Calculated properties

Compound, Case, Functional, Remark, Result
Cl interstitial in amorphous In-Ga-Zn-O (In:Ga:Zn = 1:1:2), "charge -1, as a chloride ion, with Cl bonded to Zn at 2.46 Å, Zn at 2.56 Å, Zn at 2.61 Å, In at 2.72 Å", r²SCAN, a learned potential made the glass, highest harmonic frequency from a partial Hessian of the defect atoms only 255 cm-1; q_Bader of that Cl -0.69 e
fluorine substituting for oxygen in amorphous indium gallium zinc oxide (In:Ga:Zn = 3:1:1), "charge: +1, species: fluoride, F neighbors: Zn 1.95 Å, In 2.16 Å, In 2.26 Å", r²SCAN, a learned potential made the glass, highest harmonic frequency from a partial Hessian of the defect atoms only 463 cm-1; q_Bader of that F -0.80 e
O interstitial in an amorphous Ga-Zn mixed oxide (Ga:Zn = 5:1 by moles of metal), "charge -2, as an oxide ion, with O bonded to Ga at 1.89 Å, Ga at 1.92 Å, Ga at 2.00 Å", r²SCAN, a learned potential made the glass, highest harmonic frequency from a partial Hessian of the defect atoms only 641 cm-1; q_Bader of that O -1.32 e
nitrogen substituting for oxygen in amorphous indium gallium zinc oxide (In:Ga:Zn = 10:1:1), "charge -1, as a nitride ion, with N bonded to Zn at 1.93 Å, Ga at 1.98 Å, In at 2.11 Å, In at 2.16 Å", r²SCAN, a learned potential made the glass, highest harmonic frequency from a partial Hessian of the defect atoms only 682 cm-1; q_Bader of that N -1.52 e
substitutional F at the O site in low-density amorphous InGaZnO4 (ρ = 4.75 g/cm³), "total charge +1, fluoride configuration, F forming a 1.90 Å bond to Ga and a 2.15 Å bond to In", r²SCAN, a learned potential made the glass, highest harmonic frequency from a partial Hessian of the defect atoms only 446 cm-1; q_Bader of that F -0.78 e
nitrogen substituting for oxygen in amorphous indium gallium zinc oxide (In:Ga:Zn = 3:2:1), "charge -1, as a nitride ion, with N bonded to Ga at 1.85 Å, In at 2.05 Å, In at 2.08 Å", r²SCAN, a learned potential made the glass, highest harmonic frequency from a partial Hessian of the defect atoms only 762 cm-1; q_Bader of that N -1.59 e
one F atom replacing one O atom in amorphous In-Ga oxide (In:Ga atomic ratio 1:1), "total charge +1, fluoride configuration, F forming a 2.07 Å bond to Ga and a 2.19 Å bond to In", r²SCAN, a learned potential made the glass, highest harmonic frequency from a partial Hessian of the defect atoms only 334 cm-1; q_Bader of that F -0.80 e
one Cl atom replacing one O atom in a-Ga2O3, "charge +1, as a chloride ion, with Cl bonded to Ga at 2.19 Å, Ga at 2.53 Å, Ga at 2.55 Å", r²SCAN, a learned potential made the glass, highest harmonic frequency from a partial Hessian of the defect atoms only 341 cm-1; q_Bader of that Cl -0.62 e
fluorine substituting for oxygen in amorphous indium gallium zinc oxide (In:Ga:Zn = 1:2:1), "charge -1, as a fluoride ion, with two electrons trapped near it, with F bonded to Ga at 1.87 Å, In at 2.39 Å", r²SCAN, a learned potential made the glass; in a larger cell the conduction band may take its electrons, highest harmonic frequency from a partial Hessian of the defect atoms only 432 cm-1; q_Bader of that F -0.80 e
one added water molecule (whole or as two hydroxyls) in amorphous In-Ga oxide (In:Ga = 3:1), "charge 0, as two hydroxyls, with O bonded to In at 2.17 Å, In at 2.21 Å, In at 2.23 Å, and O bonded to Ga at 1.86 Å, Ga at 2.17 Å", r²SCAN, a learned potential made the glass, highest harmonic frequency from a partial Hessian of the defect atoms only 3333 cm-1; mean QTAIM charge of those O atoms -1.30 e
F interstitial in amorphous In-Ga-Zn-O (In:Ga:Zn = 2:2:1), "net charge -1, threefold-coordinated fluoride, F–In distances 2.16, 2.19, 2.62 Å", r²SCAN, a learned potential made the glass, highest harmonic frequency from a partial Hessian of the defect atoms only 378 cm-1; q_Bader of that F -0.80 e
fluorine substituting for oxygen in amorphous indium gallium zinc oxide (In:Ga:Zn = 1:3:6), "charge +1, as a fluoride ion, with F bonded to Ga at 1.86 Å, Ga at 2.26 Å, Zn at 2.35 Å", r²SCAN, a learned potential made the glass, highest harmonic frequency from a partial Hessian of the defect atoms only 475 cm-1; q_Bader of that F -0.80 e
one added water molecule (whole or as two hydroxyls) in amorphous In-Zn oxide (In:Zn = 5:1), "charge 0, as two hydroxyls, with O bonded to Zn at 2.01 Å, Zn at 2.06 Å, In at 2.16 Å, and O bonded to In at 2.25 Å, In at 2.27 Å, In at 2.28 Å", r²SCAN, a learned potential made the glass, highest harmonic frequency from a partial Hessian of the defect atoms only 3461 cm-1; mean QTAIM charge of those O atoms -1.31 e
O interstitial in amorphous In-Ga-Zn-O (In:Ga:Zn = 2:3:1), "charge -2, as an oxide ion, with O bonded to Ga at 1.89 Å, Ga at 1.91 Å, In at 2.29 Å, In at 2.37 Å", r²SCAN, a learned potential made the glass, highest harmonic frequency from a partial Hessian of the defect atoms only 632 cm-1; q_Bader of that O -1.33 e
F interstitial in amorphous In-Ga-Zn-O (In:Ga:Zn = 1:4:1), "total charge -1, fluoride configuration, F forming a 1.96 Å bond to Ga and a 2.11 Å bond to Zn", r²SCAN, a learned potential made the glass, highest harmonic frequency from a partial Hessian of the defect atoms only 378 cm-1; q_Bader of that F -0.80 e
one F atom replacing one O atom in amorphous Ga-Zn oxide (Ga:Zn atomic ratio 1:5), "charge -1, as a fluoride ion, with two electrons trapped near it, with F bonded to Zn at 1.98 Å, Zn at 2.05 Å", r²SCAN, a learned potential made the glass; in a larger cell the conduction band may take its electrons, highest harmonic frequency from a partial Hessian of the defect atoms only 363 cm-1; q_Bader of that F -0.80 e
interstitial F in amorphous In-Ga-Zn oxide (In:Ga:Zn = 5:1:6), "charge -1, as a fluoride ion, with F bonded to Ga at 2.02 Å, In at 2.32 Å, Zn at 2.46 Å", r²SCAN, a learned potential made the glass, highest harmonic frequency from a partial Hessian of the defect atoms only 305 cm-1; q_Bader of that F -0.81 e
F interstitial in an amorphous In-Zn mixed oxide (In:Zn = 1:5 by moles of metal), "total charge -1, fluoride configuration, F forming a 1.94 Å bond to Zn and a 2.31 Å bond to In", r²SCAN, a learned potential made the glass, highest harmonic frequency from a partial Hessian of the defect atoms only 378 cm-1; q_Bader of that F -0.80 e
one F atom replacing one O atom in amorphous In-Ga oxide (In:Ga atomic ratio 1:2), "charge: +1, species: fluoride, F neighbors: Ga 1.86 Å, In 2.22 Å, In 2.32 Å", r²SCAN, a learned potential made the glass, highest harmonic frequency from a partial Hessian of the defect atoms only 501 cm-1; q_Bader of that F -0.78 e
F interstitial in amorphous In-Ga-Zn-O (In:Ga:Zn = 5:1:3), "charge: -1, species: fluoride, F neighbors: Zn 2.02 Å, In 2.33 Å, In 2.38 Å", r²SCAN, a learned potential made the glass, highest harmonic frequency from a partial Hessian of the defect atoms only 367 cm-1; q_Bader of that F -0.81 e
fluorine substituting for oxygen in amorphous indium gallium zinc oxide (In:Ga:Zn = 4:2:3), "net charge +1, threefold-coordinated fluoride, F–In distances 2.16, 2.26, 2.28 Å", r²SCAN, a learned potential made the glass, highest harmonic frequency from a partial Hessian of the defect atoms only 386 cm-1; q_Bader of that F -0.80 e
one N atom replacing one O atom in amorphous In-Ga oxide (In:Ga atomic ratio 1:5), "charge -1, as a nitride ion, with N bonded to Ga at 1.80 Å, Ga at 1.85 Å, Ga at 1.88 Å", r²SCAN, a learned potential made the glass, highest harmonic frequency from a partial Hessian of the defect atoms only 848 cm-1; q_Bader of that N -1.61 e
F on O's site in amorphous In-Zn oxide (In:Zn = 1:1), "charge +1, as a fluoride ion, with F bonded to Zn at 2.10 Å, In at 2.12 Å, In at 2.26 Å", r²SCAN, a learned potential made the glass, highest harmonic frequency from a partial Hessian of the defect atoms only 408 cm-1; q_Bader of that F -0.79 e
one F atom replacing one O atom in amorphous Ga-Zn oxide (Ga:Zn atomic ratio 2:1), "net charge +1, threefold-coordinated fluoride, F–Ga distances 1.95, 2.02, 2.18 Å", r²SCAN, a learned potential made the glass, highest harmonic frequency from a partial Hessian of the defect atoms only 434 cm-1; q_Bader of that F -0.79 e
fluorine substituting for oxygen in amorphous indium gallium zinc oxide (In:Ga:Zn = 1:3:2), "charge: +1, species: fluoride, F neighbors: Ga 1.95 Å, In 2.23 Å, In 2.35 Å", r²SCAN, a learned potential made the glass, highest harmonic frequency from a partial Hessian of the defect atoms only 397 cm-1; q_Bader of that F -0.80 e
Cl interstitial in an amorphous Ga-Zn mixed oxide (Ga:Zn = 1:1 by moles of metal), "charge -1, as a chloride ion, with Cl bonded to Zn at 2.34 Å, Ga at 2.58 Å, Zn at 2.79 Å", r²SCAN, a learned potential made the glass, highest harmonic frequency from a partial Hessian of the defect atoms only 253 cm-1; q_Bader of that Cl -0.68 e
nitrogen substituting for oxygen in amorphous indium gallium zinc oxide (In:Ga:Zn = 4:1:1), "charge -1, as a nitride ion, with N bonded to In at 2.05 Å, In at 2.15 Å, In at 2.21 Å, In at 2.26 Å", r²SCAN, a learned potential made the glass, highest harmonic frequency from a partial Hessian of the defect atoms only 711 cm-1; q_Bader of that N -1.49 e
fluorine substituting for oxygen in amorphous indium gallium zinc oxide (In:Ga:Zn = 3:1:2), "charge: +1, species: fluoride, F neighbors: Zn 2.02 Å, In 2.13 Å, In 2.18 Å", r²SCAN, a learned potential made the glass, highest harmonic frequency from a partial Hessian of the defect atoms only 436 cm-1; q_Bader of that F -0.79 e
one N atom replacing one O atom in amorphous In-Ga oxide (In:Ga atomic ratio 2:1), "charge -1, as a nitride ion, with N bonded to Ga at 1.89 Å, Ga at 1.92 Å, In at 2.04 Å", r²SCAN, a learned potential made the glass; in a larger cell the conduction band may take its electrons, highest harmonic frequency from a partial Hessian of the defect atoms only 694 cm-1; q_Bader of that N -1.52 e
F interstitial in amorphous In-Ga-Zn-O (In:Ga:Zn = 2:1:3), "Q = -1, fluoride ion, CN = 2, r(Zn–F) = 2.00/2.23 Å", r²SCAN, a learned potential made the glass, highest harmonic frequency from a partial Hessian of the defect atoms only 331 cm-1; q_Bader of that F -0.81 e
F interstitial in an amorphous In-Zn mixed oxide (In:Zn = 1:2 by moles of metal), "Q = -1, fluoride ion, CN = 2, r(In–F) = 2.19/2.34 Å", r²SCAN, a learned potential made the glass, highest harmonic frequency from a partial Hessian of the defect atoms only 308 cm-1; q_Bader of that F -0.81 e
F on O's site in amorphous In-Ga-Zn oxide (In:Ga:Zn = 2:1:1), "charge +1, as a fluoride ion, with F bonded to In at 2.11 Å, In at 2.14 Å, In at 2.65 Å", r²SCAN, a learned potential made the glass, highest harmonic frequency from a partial Hessian of the defect atoms only 459 cm-1; q_Bader of that F -0.80 e